Formula  Symmetry  Case  Method  Result
Ta2NbGe6  #21  -  SevenNet-l3i5 (machine-learned potential)  K0 144 GPa
YAgTe2  #25  -  PBEsol  shear modulus (VRH average) 15.83 GPa; Young's modulus (Voigt–Reuss–Hill average) 42.30 GPa; Voigt-Reuss-Hill Poisson ratio ν_VRH 0.336; longitudinal sound speed in the polycrystalline material 3.046 km/s; aggregate shear-wave velocity VS 1.513 km/s; θD from the mean sound velocity 168.2 K
YGaO2Se  #99  -  DD-r2SCANH  calculated lowest direct bandgap 2.933 eV
HfZrTa2Ge2  I4mm  -0.5% uniaxial strain along [110]  HSE06  volume per atom 18.3 A^3/atom
Ba2H3Br  P-3m1  +4.5% shear strain between [11-20] and [1-100]  GW (G0W0 from PBE)  calculated bandgap 3.62 eV
LuScIn4S8  #12  -1% (010) biaxial strain  PBEsol  volume per atom 23.2 A^3/atom
ordered Ba0.2Sr0.6Ca0.2O  #8  -  HSE06  volume per atom 17.3 A^3/atom
InZnF3  #221  -  PBEsol  K0 85 GPa